DFT results

Calculations on Pt2Cu (space group Pnma) with r2SCAN+SOC (remark: doubtful: it includes the strain energy of another functional's geometry) yield a ΔE_f of -0.12 eV/atom.